Computed values

diamond cubic Si [Fd-3m], C on Si's site next to interstitial C, charge -1, spin 1/2, about C2v symmetry, nucleus: Si with 4 Si at 2.34 to 2.36 Å, 3.43 Å from the atom with the most spin, mean of 4 alike by HSE06 hybrid DFT → integrated spin magnetization in the atom's Voronoi volume 0.026 electrons, net s-electron spin within the atom's projector augmented-wave sphere 0.004 electrons, PAW-sphere p spin population of the atom 0.009 electrons